Simulation summary

Task: estimate the DFT-HSE06 result for a near-interface Ge dangling bond backed by three Ge, GeO2 on Ge(001) (0.8 Å into the Ge from interface 1) (remark: one site in one model; shallow levels aren't counted).
Answer: stable charge with the Fermi level at the VBM of Ge 0.00 e and stable charge with the Fermi level at the CBM of Ge -1 e

Q: What does TASK give for a Ge dangling bond (backed by two Ge and one O) with P in place of the Ge near the interface of Al2O3 on Ge(001) (0.8 Å into the Ge from interface 1, the upper (001) face of Ge against Al2O3) (remark: one site in one model; shallow levels aren't counted)?
A: The stable charge with the Fermi level at the VBM of Ge is 0.00 e and the stable charge with the Fermi level at the CBM of Ge is -2 e.

Task: estimate the HISS result for a near-interface Ge dangling bond backed by three Ge, SiO2 on Ge(001) (0.7 Å into the Ge from interface 1) (remark: one site in one model; shallow levels aren't counted).
Answer: stable charge with the Fermi level at the VBM of Ge 0.00 e and stable charge with the Fermi level at the CBM of Ge -1 e